Simulation summary

| crystal | symmetry | functional | result |
|---|---|---|---|
| trigonal K2BaMnV2O8 | P-3m1 | r²SCAN+U | magnitude of CQ(Ba) 94.0 MHz; highest nuclear quadrupole resonance frequency of barium 47.0 MHz; principal EFG component Vzz at the Mn site -2.16 ×10²¹ V/m²; ηQ(Mn) 0.00; magnitude of CQ(Mn) 17.2 MHz; highest nuclear quadrupole resonance frequency of manganese 5.17 MHz |
| cubic NbMn4Ir | F-43m | r2SCAN meta-GGA | magnitude of CQ(Mn) 11.0 MHz; highest nuclear quadrupole resonance frequency of manganese 3.23 MHz |
| monoclinic CsTiI3 | C2/c | r²SCAN+U+rVV10 | magnitude of CQ(Ti) 25.3 MHz; highest nuclear quadrupole resonance frequency of titanium 5.14 MHz |
| monoclinic Mg8CuGa2 | C2/m | r2SCAN meta-GGA | magnitude of CQ(Ga) 10.2 MHz; highest nuclear quadrupole resonance frequency of gallium 5.71 MHz |
| orthorhombic Mg2CoZn | Imm2 | r2SCAN meta-GGA | magnitude of CQ(Zn) 7.14 MHz; highest nuclear quadrupole resonance frequency of zinc 1.98 MHz |
| orthorhombic LaRuZn4 | Cmmm | r2SCAN meta-GGA | magnitude of CQ(Ru) 203 MHz; highest nuclear quadrupole resonance frequency of ruthenium 58.6 MHz |
| TlPbInF6 | Imma | r2SCAN meta-GGA | magnitude of CQ(In) 255 MHz; highest nuclear quadrupole resonance frequency of indium 42.5 MHz |
| monoclinic NaInF3 | C2/m | r2SCAN meta-GGA | magnitude of CQ(In) 425 MHz; highest nuclear quadrupole resonance frequency of indium 70.0 MHz |